DFT results

| compound | symmetry | case | method | energy of substitution [eV] |
|---|---|---|---|---|
| BaSrAgSb | F-43m | Ge substituting for Sb, 1 in 8 | PET-MAD-S 1.6 (machine-learned potential) | 1.35 |